First-principles data

C dangling bond back-bonded to three Si atoms near the interface of SiO2 on the polar (0001) and (000-1) faces of 4H-SiC, 0.8 Å into the 4H-SiC from interface 2, the C face, (000-1), of 4H-SiC against SiO2, total charge 0, reaction: C• + H2S → C-SH + H; r2SCAN+rVV10 + transition-state theory with a kT/h prefactor (remark: one path at one site in one model; the bonds that change differ from those named; not checked against measurements); log10 of the zero-point-corrected forward rate per second (at 125 °C) -13.1; log10 of the zero-point-corrected forward rate per second (at 400 °C) -2.2
Si dangling bond back-bonded to three Si atoms near the SiO2/Si(001) interface, 0.7 Å into the Si from interface 2, total charge 0, reaction: Si-H + H2O → Si-OH + H2; r2SCAN + transition-state theory with a kT/h prefactor (remark: one path at one site in one model; not checked against measurements); log10 of the zero-point-corrected forward rate per second (at 125 °C) -6.0; log10 of the zero-point-corrected forward rate per second (at 400 °C) 1.9; log10 of the zero-point-corrected reverse rate per second (at 125 °C) -10.5; log10 of the zero-point-corrected reverse rate per second (at 400 °C) -0.7